| compound | space group | theory | formation energy [eV per atom] | measured |
|---|---|---|---|---|
| Rb2O | No. 87 | r2SCAN+rVV10 | -1.0 | Rb2O (Fm-3m): formation enthalpy = -339 kJ/mol (298 K) |